Compound, Space group, Theory, Result, measured
monoclinic CaMgCdTe3, "Cc, monoclinic", r2SCAN+rVV10, density 4.19 g/cm³; energy above competing phases 119 meV/atom; cohesive energy 3.18 eV/atom, -
tetragonal BeB2O4, "I-42d, tetragonal", r2SCAN, density 3.42 g/cm³; energy above competing phases 124 meV/atom; cohesive energy 6.47 eV/atom, -
hexagonal MgIn2N2, "P6_3/mmc, hexagonal", r2SCAN, density 6.45 g/cm³; energy above competing phases 9 meV/atom; cohesive energy 3.57 eV/atom, -
hexagonal PbBe3O4, "P-62c, hexagonal", r2SCAN, density 5.98 g/cm³; energy above competing phases 120 meV/atom; cohesive energy 5.62 eV/atom, -
rhombohedral Al11V4O24, "R3, rhombohedral", HSE06, density 4.18 g/cm³; energy above competing phases 52 meV/atom, -
Ti4Fe5Sb4, P-43m, r2SCAN, density 7.37 g/cm³; energy above competing phases 69 meV/atom; cohesive energy 4.30 eV/atom; states at Fermi level 0.48 per eV per atom, -
tetragonal tantalum(V) oxybromide, "P4_2/mnm, tetragonal", r2SCAN+rVV10, density 5.63 g/cm³; energy above competing phases -8 meV/atom; cohesive energy 4.78 eV/atom, -
monoclinic Hf9Si8N16, "C2/m, monoclinic", r2SCAN, density 8.28 g/cm³; energy above competing phases 144 meV/atom; cohesive energy 6.57 eV/atom; states at Fermi level 0.15 per eV per atom, -
orthorhombic Gd2HfO5, "Pnma, orthorhombic", r2SCAN, density 8.09 g/cm³; energy above competing phases 49 meV/atom; cohesive energy 7.31 eV/atom, -
trigonal La2HfN3, "P-3m1, trigonal", r2SCAN, density 8.83 g/cm³; energy above competing phases 61 meV/atom; cohesive energy 6.40 eV/atom; states at Fermi level 0.21 per eV per atom, -
tetragonal Pd7SnSi2, "I4/mmm, tetragonal", r2SCAN, density 9.82 g/cm³; energy above competing phases 17 meV/atom; cohesive energy 4.75 eV/atom; states at Fermi level 0.30 per eV per atom, -
tetragonal CoNi2Ga4, "I4/mmm, tetragonal", r2SCAN, density 8.19 g/cm³; energy above competing phases 84 meV/atom; cohesive energy 3.90 eV/atom; states at Fermi level 0.40 per eV per atom, -
hexagonal Nb9As2S10, "P-62m, hexagonal", B3LYP, density 5.69 g/cm³, -
β-thallium tellurite, -, r2SCAN, density 7.52 g/cm³; cohesive energy 3.48 eV/atom, -
cubic rubidium dititanate, "P-43m, cubic", r2SCAN, density 3.07 g/cm³; energy above competing phases 129 meV/atom; cohesive energy 5.56 eV/atom, -
α-molybdenum ditelluride, -, vdW-DF-cx, density 7.88 g/cm³, density 7.7 g/cm³
tetragonal Th4AgHg, "I422, tetragonal", r2SCAN+rVV10, density 12.09 g/cm³; energy above competing phases 17 meV/atom; cohesive energy 5.02 eV/atom; states at Fermi level 1.38 per eV per atom, -
In16Sn16O55Se, Cmm2, r2SCAN, density 7.12 g/cm³; cohesive energy 4.57 eV/atom, -
Ni3S8, R-3, r2SCAN, density 4.03 g/cm³; energy above competing phases 55 meV/atom; cohesive energy 3.71 eV/atom; states at Fermi level 0.32 per eV per atom, -
monoclinic Cu3POSe3, "Cm, monoclinic", r2SCAN, density 5.22 g/cm³; energy above competing phases 122 meV/atom; cohesive energy 3.60 eV/atom, -
CsAgTe, Pmma, r2SCAN, density 4.92 g/cm³; energy above competing phases 30 meV/atom; cohesive energy 2.70 eV/atom, -
Ni3Mn3V4O16, R32, r2SCAN+U, density 4.53 g/cm³; energy above competing phases 16 meV/atom, -
trigonal Hf4Ge2N3, "P-3m1, trigonal", r2SCAN, density 11.70 g/cm³; energy above competing phases 274 meV/atom; cohesive energy 6.45 eV/atom; states at Fermi level 0.15 per eV per atom, -
monoclinic Tb4As2Se3, "Cm, monoclinic", r2SCAN+rVV10, density 7.00 g/cm³; energy above competing phases 26 meV/atom, -
Y2Hf2Mo7O28, C2/c, r2SCAN, density 4.21 g/cm³; energy above competing phases -4 meV/atom; cohesive energy 6.22 eV/atom, -
monoclinic SrHf20Se12, "P2_1/m, monoclinic", r2SCAN, density 10.53 g/cm³; energy above competing phases 33 meV/atom; cohesive energy 5.86 eV/atom; states at Fermi level 0.22 per eV per atom, -
rhombohedral Li3Ta8Ru3Ir5Sn3Ge5, "R3m, rhombohedral", r2SCAN, density 12.62 g/cm³; cohesive energy 6.18 eV/atom, -
tetragonal TaWSn, "P4/nmm, tetragonal", r2SCAN, density 14.32 g/cm³; cohesive energy 6.23 eV/atom; states at Fermi level 0.58 per eV per atom, -
hexagonal Mn2Ge, "P6_3/mmc, hexagonal", r2SCAN, density 7.01 g/cm³; energy above competing phases 29 meV/atom; cohesive energy 3.60 eV/atom; states at Fermi level 0.41 per eV per atom, -
PbMg39O40, P-1, r2SCAN, density 3.93 g/cm³; energy above competing phases 50 meV/atom; cohesive energy 5.18 eV/atom, -
hexagonal MoAlB4, "P6/mmm, hexagonal", r2SCAN, density 5.36 g/cm³; cohesive energy 5.84 eV/atom; states at Fermi level 0.383 per eV per atom, -
tetragonal Th2N2Po, "I4/mmm, tetragonal", r2SCAN, density 10.18 g/cm³; energy above competing phases -370 meV/atom; cohesive energy 6.70 eV/atom, -